Compound; Case; Theory; Remark; ΔETS (vs. separated reactants) [eV]; Activation energy Ea referenced to the adsorbed state [eV]; TS energy on the inhibited surface relative to that on the uninhibited surface, each at its best site [eV]
SiOCH, modeled as methylated amorphous SiO2 with 2.8 Si-CH3 and 1.4 OH per nm²; "reaction O-H* + Ru(EtCp)(NC4H4) → O-Ru(EtCp)* + pyrrole (Ru(EtCp)(NC4H4) = (ethylcyclopentadienyl)(pyrrolyl)ruthenium) at a full inhibitor layer of bis(dimethylamino)dimethylsilane (bound by SiMe2(NMe2)2 + H* → SiC4H12N* + C2H7N; 0.7 per nm²), 1.45 nm² cell"; r2SCAN+rVV10; "not checked against measurements; from a constrained structure, not a true saddle; one patch of a glass that a learned potential made; the slab may have a lower form; the true top may be higher"; 0.52; 1.22; 0.37
clean (110) facet of W; "reaction HfCp(NMe2)3 → Hf(C5H5)(NMe2)2* + NMe2* (HfCp(NMe2)3 = (cyclopentadienyl)tris(dimethylamido)hafnium) at a full inhibitor layer of ethanol (bound by EtOH → C2H5O* + ½ H2; 6.7 per nm²), 1.48 nm² cell"; r2SCAN+rVV10; "not checked against measurements; from a constrained structure, not a true saddle; the inhibitors move aside, over an unknown barrier"; 4.43; 5.20; 7.40